First-principles data

Calculations on CoFeZr4 (I422) with HSE06 (remark: doubtful: it includes the strain energy of another functional's geometry) yield a formation energy per atom of 0.1 eV per atom.
With MS0, we obtain for Ag2AuS2 (I4/mmm) a near-Fermi-level density of states (DOS, window half-width ≈ 0.4 eV) of 0.204 states/eV per atom.
With PBEsol+SOC, we obtain for Ti4Fe2IrRh (P4/nmm) (2 + 2 superlattice) a near-Fermi-level density of states (DOS, window half-width ≈ 0.4 eV) of 0.817 states/eV per atom, a maximum site-projected spin moment of 1.119 μ_B and a largest single-atom μ_orb (magnitude) of 0.012 μ_B.
Calculations on MoW (P4/nmm) (4:4 superlattice) with PBEsol (remark: doubtful: differences from other cells or methods may come from unequal k-meshes, smearings or other settings) yield a shear modulus (VRH average) of 135.4 GPa and a VRH-averaged elastic modulus E of 353.4 GPa.